Ca₆P₂NS (P2₁/c, monoclinic) / r²SCAN / minimum calcium–nitrogen bond distance d_min: 2.41 angstrom / minimum calcium–sulfur bond distance d_min: 2.73 angstrom / minimum calcium–phosphorus bond distance d_min: 2.88 angstrom
MoPd₅Ag₂ (I4/mmm, tetragonal) / r²SCAN / minimum molybdenum–palladium bond distance d_min: 2.72 angstrom / dNN(Pd–Pd): 2.72 angstrom / dNN(Ag–Ag): 2.81 angstrom
ScNi₂Zn₄ (I4/mmm, tetragonal) / r²SCAN / dNN(Zn–Zn): 2.44 angstrom / dNN(Ni–Ni): 2.45 angstrom / minimum scandium–zinc bond distance d_min: 2.68 angstrom
Na3GaNp3S8 (R-3m) / r²SCAN / minimum gallium–sulfur bond distance d_min: 2.54 angstrom / minimum neptunium–sulfur bond distance d_min: 2.76 angstrom / minimum sodium–sulfur bond distance d_min: 2.90 angstrom
YCu₄Al₂ (I4/mmm, tetragonal) / r²SCAN / dNN(Cu–Cu): 2.42 angstrom / dNN(Al–Al): 2.55 angstrom / minimum yttrium–copper bond distance d_min: 2.78 angstrom
C₂H₃CuN₄S (P2₁/c, monoclinic) / r2SCAN+rVV10 / minimum carbon–hydrogen bond distance d_min: 1.09 angstrom / dNN(N–N): 1.32 angstrom / minimum carbon–nitrogen bond distance d_min: 1.33 angstrom / minimum carbon–sulfur bond distance d_min: 1.74 angstrom / minimum copper–nitrogen bond distance d_min: 1.96 angstrom
GdY2Rh2PdTl3 (Amm2) / r²SCAN / minimum palladium–thallium bond distance d_min: 2.80 angstrom / minimum rhodium–thallium bond distance d_min: 2.86 angstrom / minimum gadolinium–rhodium bond distance d_min: 2.98 angstrom / minimum yttrium–rhodium bond distance d_min: 3.04 angstrom
RaPtAsO₆ (P312, trigonal) / r²SCAN / minimum arsenic–oxygen bond distance d_min: 1.85 angstrom / minimum platinum–oxygen bond distance d_min: 1.98 angstrom / minimum radium–oxygen bond distance d_min: 2.75 angstrom
NaBiGeCl₆ (P4₂nm, tetragonal) / r2SCAN+rVV10 / minimum germanium–chlorine bond distance d_min: 2.64 angstrom / minimum bismuth–chlorine bond distance d_min: 2.71 angstrom / minimum sodium–chlorine bond distance d_min: 2.74 angstrom
AlWReO₈ (P3m1, trigonal) / r2SCAN+rVV10 / minimum rhenium–oxygen bond distance d_min: 1.70 angstrom / minimum tungsten–oxygen bond distance d_min: 1.74 angstrom / minimum aluminum–oxygen bond distance d_min: 1.81 angstrom
Ru₃AlGe₂ (P4/mmm, tetragonal) / r²SCAN / minimum ruthenium–germanium bond distance d_min: 2.55 angstrom / minimum ruthenium–aluminum bond distance d_min: 2.61 angstrom
BaGa3Ge (I4mm) / r²SCAN / minimum gallium–germanium bond distance d_min: 2.59 angstrom / dNN(Ga–Ga): 2.65 angstrom / minimum barium–gallium bond distance d_min: 3.47 angstrom